Simulation summary

Crystal & Symmetry & System & Theory & Remark & Result \\
\hline
Cd$_{4}$Mg$_{4}$S$_{4}$SeTe$_{3}$ & Imm2, #44 & - & PET-OMAD-S (machine-learned potential) & - & volume per atom 28 Å³/atom \\
Cd$_{3}$HgS$_{3}$Se & P3m1, #156 & neutral vacancy on the cadmium sublattice (site 1 of 3), 32-atom host supercell & DFT (r2SCAN) & doubtful: the moment doesn't fit the electron count, so bands are partly filled on this k-mesh & total spin moment m$_{s}$ of the cell 1.104 Bohr magnetons; maximum local spin moment 0.221 Bohr magnetons \\